Computed values

bare Mo(110), (ethylcyclopentadienyl)(pyrrolyl)ruthenium adsorbed, 1.12 nm² cell by r²SCAN+rVV10 (remark: the adsorbed molecule has a nearly broken bond) => closest approach of the molecule's Ru to any surface Mo atom 2.33 Å, closest approach of the molecule's N to any surface Mo atom 2.16 Å, closest approach of the molecule's C to any surface Mo atom 2.31 Å, maximum Ru-C bond strain in the molecule on adsorption 67 %, total Bader charge of the adsorbed molecule -1.72 e